Simulation summary

polar orthorhombic (Pca21) ZrO2 with Gd on 6.25% of the cation sites, Ti on 3.12% of the cation sites and compensating vacancies on 1.56% of the O sites, stress-free, one quasi-random Zr29Gd2TiO63 cell, uniform polarization reversal with oxygen crossing the cation planes, through Pbcm | DFT-LDA (remark: the same calculation in r2SCAN+rVV10 missed its lab check; real films switch at far lower fields) | intrinsic coercive field from max. dE/dP along the path, forward switching: 14.9 MV/cm | backward intrinsic coercive field (maximum-slope estimate from the switching path): 15.4 MV/cm
the gas-phase dissociative ionization e⁻ + MoO2S → MoO2 + S⁺ + 2 e⁻ | r2SCAN-D4//ωB97X-D3(BJ) (remark: not checked against measurements) | thermochemical threshold at 0 K: 14.76 eV
4H-SiC [P6₃mc, no. 186], (N_C–C_Si) defect complex, 4H polytype, charge +1, Cs symmetry, local vibrational mode: the 2nd highest of 3 | HSE06 at r2SCAN's lattice (remark: may lie within the host's longitudinal optical band) | mode frequency (harmonic): 1026 cm-1
bare Si(100), with buckled dimers (p(2×2)), reaction ZrCl4 → ZrCl3* + Cl* (dissociative adsorption), 1.18 nm² cell | r2SCAN+rVV10 (remark: this method missed its lab check on barriers; a higher saddle may lie on the way; the saddle covers only a later part of the step) | activation energy from the adsorbed state: 0.10 eV | saddle-point energy relative to the reactant asymptote: -1.67 eV | activation energy of the backward reaction: 0.04 eV | overall energy barrier (largest rise from any state to a subsequent one): 0.10 eV
free-standing (100) slab of polar orthorhombic (Pca21) Hf₀.₅Zr₀.₅O₂ with 6 cation layers, polar axis c, Hf and Zr in alternate planes, 1×2 cell, bare, doped with 2 N for O and 1 O vacancy per 51 Å² cell, dopants in the middle layers | r2SCAN+rVV10 (remark: not checked against measurements; the doped film is only metastable; the k-mesh can miss a band edge) | ionisation energy (face with the higher vacuum level before doping): 7.13 eV | ionisation energy (face with the lower vacuum level before doping): 7.16 eV | electron affinity (face with the higher vacuum level before doping): 3.55 eV | electron affinity (face with the lower vacuum level before doping): 3.58 eV | calculated band gap (counting any surface states): 3.6 eV
cadmium interstitial in amorphous Al₂O₃, mean over cells' lowest sites | r2SCAN+rVV10 on r2SCAN geometries (remark: not checked against measurements; a learned potential made the glass) | (2+/0) transition level above the valence band: 2.61 eV
bare (0001) face of ruthenium, reaction Hf(NMe2)4 → C8H23HfN4* + H* (by C-H scission; Hf(NMe2)4 = tetrakis(dimethylamido)hafnium) at a full inhibitor layer of hexafluoroacetylacetone (enol) (bound by Hhfac → C5HO2F6* + ½ H2; 2.5 per nm²), 1.57 nm² cell | r2SCAN+rVV10 (remark: not checked against measurements; the inhibitors move aside, over an unknown barrier) | ΔE‡ relative to the separated reactants: -0.03 eV | activation barrier from the adsorbed state: 0.84 eV | shift of the transition-state energy by the inhibitor, inhibited less uninhibited surface, each at its best site: 3.54 eV
a free-standing (010) film of 6 cation layers cut from monoclinic (P21/c) ZrO2, with 2 × (O added as a peroxide) on each face per 27 Å² cell | r2SCAN+rVV10 (remark: not checked against measurements) | absolute in-plane polar displacement of the cations with respect to the anions at mid-film: 0.048 Å | absolute out-of-plane polar displacement of the cations with respect to the anions at mid-film: 0.000 Å